First-principles data

Task: estimate the r²SCAN on r²SCAN+rVV10 geometries result for a surface Mg atom (bonded to 5 O, and to F of the adsorbate; 0.1 Å above the adsorbate-free surface's top heavy atom; one of 4 alike) beside intact adsorbed WF6 on MgO(100) (clean surface) (θ = 0.71 nm⁻²) (remark: a bond of the surface opens).
Answer: ground-state partial charge on Mg from Bader analysis 1.68 e and final-state partial charge on Mg from Bader analysis, including the charge of the core hole 2.30 e

Q: What does DD-r²SCAN give for an Au-for-Si substitution (Au_Si) in beta-Si3N4 [P6_3/m, hexagonal] (net magnetization 1 μB (q = 0), 0 μB (q = -1)) (remark: the spin is unsure; such values missed their lab check)?
A: The full width at half maximum of the emission band at 0 K for electron capture at charge 0 is 0.48 eV and the PL FWHM (0 K, hole capture, initial charge -1) is 0.46 eV.

Q: What does rev-vdW-DF2//r²SCAN+rVV10 give for the reaction Ge2H6(g) → GeH3* + GeH3* (dissociative adsorption) at the two atoms of one dimer (bare Ge and bare Ge) on otherwise H-covered Si0.75Ge0.25(001)-2×1, strained to the lattice of Si (−1.0%) (2.36 nm² cell) (remark: not checked against measurements; one random arrangement of the alloy)?
A: The ΔE_ads before reaction (negative if bound) is -0.49 eV and the reaction energy for the lowest-energy site found, from separated reactants to product is -1.90 eV.

Task: estimate the RPBE on rescaled r²SCAN geometries result for C trapped at a vacancy in V [Im-3m] (C next to 6 V, including the vacancy's formation, C taken from diamond) (remark: not checked against measurements; run without spin, though r2SCAN would give the crystal moments).
Answer: dissolution energy neglecting zero-point vibrations 1.02 eV

Task: estimate the r²SCAN+rVV10 result for Ir adatom on free-standing 1H-MoS2 monolayer with a MoS_6 vacancy, one Mo removed with all six nearest S (remark: not checked against measurements; the empty opening is metastable; the atom falls into the opening, which then holds it; leaving the opening costs more).
Answer: ΔE‡ for passage through the sheet, relative to the landing site 0.00 eV

Q: What does HSE06 on r²SCAN+rVV10 geometries give for a t-HfO2 (110) slab in vacuum (P42/nmc, 6 cation layers) (orientation given for a 3.6 × 3.6 × 5.2 Å bulk cell, each surface carrying 4 adsorbed H2O per 26 Å²) (remark: the same calculation in r2SCAN+rVV10 missed its lab check; the bare film was held to its symmetry)?
A: The binding energy per adsorbed H2O relative to the pristine film (negative for favorable binding) is -1.082 eV.

Q: What does a collision-limit estimate on PBE0-D3(BJ) give for the gas-phase reaction [InMe2(OiPr)]2 → 2 InMe2(OiPr) (remark: not checked against measurements)?
A: The log10 of the upper limit to the high-pressure-limit rate constant (s⁻¹) at 200 °C is -1.5, the log10 of the upper limit to the high-pressure-limit rate constant (s⁻¹) at 300 °C is 2.4 and the log10 of the upper limit to the high-pressure-limit rate constant (s⁻¹) at 400 °C is 5.2.

Q: What does ωB97M-V//r²SCAN+rVV10 give for the etch step F2(g) → F (on a further Si and a further Si) + F (on its neighbour Si), with the surface's Si-Si parted (the first reaction of F2 near the Si-Si back bond of (*Si)2(*SiH)SiF) on Si(100)-(2×1) passivated with one H per dimer atom (two per dimer) (A = 1.18 nm² per surface cell) (remark: not checked against measurements)?
A: The reaction energy with the separated reactants as the zero of energy is -5.77 eV.

Task: estimate the LAK on r²SCAN geometries result for heavily calcium-doped ZnO (P63mc, 2.78% of the zinc replaced, 1.2×10²¹ dopant atoms/cm³) (neutral dopants in a periodic supercell, undoped r2SCAN lattice parameters, without SOC) (remark: not checked against measurements).
Answer: number of mobile carriers per dopant in the bands of the host 0.00

Q: What does DFT (r2SCAN) give for a random wurtzite Al0.5In0.5N alloy?
A: The mean Bader charge per Al atom is 2.49 e, the mean Bader charge per In atom is 1.55 e and the mean Bader charge per N atom is -2.02 e.

Task: estimate the HSE06 on HSE06+D3(BJ) geometries result for an O atom (bonded to 3 Al at 1.84 to 1.88 Å; 6.1 Å into the amorphous Al2O3 from the interface) in a stack of amorphous Al2O3 on SnO(001) (remark: one small model of the interface).
Answer: oxygen partial atomic charge (IAO scheme, ground state) -0.88 e

Task: estimate the ωB97M-V//ωB97X-D3(BJ) result for gaseous 4-MeOC6H4NH2 (name: 4-methoxyaniline).
Answer: C 2p character of the orbital vacated on vertical ionization 63 %, N 2p character of the orbital vacated on vertical ionization 20 %, O 2p character of the orbital vacated on vertical ionization 12 % and RMS radius of the orbital vacated by vertical ionization 2.2 Å

Q: What does r²SCAN + Landauer transport give for Si at the Σ3 (112)[1-10] symmetric tilt grain boundary in fcc Al (substituting for Al, 5.12 solute atoms per nm²) (remark: this method missed its lab check on pure metals' clean boundaries; the solute changed the boundary's structure; may not be converged)?
A: The RA_doped − RA_clean is -0.004 fΩ m², the ASR (area-specific resistance) is 0.335 fΩ m², the average reflection probability R is 32.2 % and the conductance per area from the Landauer formula is 0.9609 ×10¹⁵ S/m².

Q: What does ωB97M-V/SMD//B3LYP-D4 give for the aqueous cleavage of the Si-Ge bond of SiH-Ge at a corner of a ten-atom cage cut from silicon and capped with H, as on a (111) face, with Si elsewhere (a cluster model of SiGe) by OH⁻ (extra explicit H2O: 3, etchant: 1 mol/L, pathway: direct, no adduct) (remark: this method missed its lab check; ωB97M-V's barriers for Ge and SiGe are far above those from measured etch rates)?
A: The activation free energy at 25 °C (largest rise from the reactants or any earlier minimum) is 52.7 kJ mol⁻¹, the decadic logarithm of the Eyring–Polanyi rate per bond in s⁻¹ at 25 °C with etchant at 1 mol dm⁻³ is 3.6 and the log k2 (Eyring, per bond, k2 in M⁻¹ s⁻¹, 25 °C, infinite dilution) is 3.6.

Task: estimate the rev-vdW-DF2 result for a single Al-for-Mo substitution 1.5 Å under the terminating Si plane of Mo3Si(110).
Answer: height h of Al above the top atoms of the bare surface -1.31 Å, Al displacement from the ideal lattice site 0.22 Å, nearest Al–Mo separation 2.47 Å, nearest Al–Si separation 2.57 Å, Bader net atomic charge Q(Al) 1.64 e and largest shift in a host atom's position 0.07 Å

Q: What does rev-vdW-DF2//r²SCAN+rVV10 give for the reaction CuCl2* + PMe3(g) → CuCl2(PMe3)* at the added Cu atom (originally bonded to 3 Cu) on Cu(111) slab with an adatom (A = 1.37 nm² per surface cell) (remark: not checked against measurements; a ligand lies nearer to the terrace than to the adatom; a state may be metastable)?
A: The reaction energy for uptake of the ligand is -1.46 eV.